Computed values

## Rh [Fm-3m, #225], loosely packed step along the [11-2] direction on the (111) facet, single-layer height, without reconstruction
r²SCAN+rVV10 on rescaled PBEsol geometries results
remark: not checked against measurements; run without spin, though a magnetic state lies lower; not resolved from the numerical error
step interaction parameter A (E_int/L = A/w² for step length L and terrace width w): 303 meV Å

## NiAl [Pm-3m, #221], step edge parallel to [1-11] between (110) terraces, single-layer height, without reconstruction
RPBE on rescaled PBEsol geometries results
remark: not checked against measurements; fitted to a few narrow terraces
step interaction parameter A (E_int/L = A/w² for step length L and terrace width w): 330 meV Å

## Ru [P63/mmc], close-packed steps (A and B in turn) on the (0001) surface, unreconstructed, one layer high
PBEsol results
remark: not checked against measurements; not converged with the slab's thickness or the k-mesh; not resolved from the numerical error
step interaction parameter A (E_int/L = A/w² for step length L and terrace width w): 208 meV Å

## Al [Fm-3m, #225], step edge parallel to [011] between (100) terraces, single-layer height, without reconstruction
LDA on rescaled PBEsol geometries results
remark: not checked against measurements; not converged with the slab's thickness or the k-mesh; not resolved from the numerical error
step interaction parameter A (E_int/L = A/w² for step length L and terrace width w): 13 meV Å